Within r2SCAN, magnesium arsenide (MgAs2) [I4_122] is found to have a hole mass (harmonic mean over directions) of 0.327 m_e.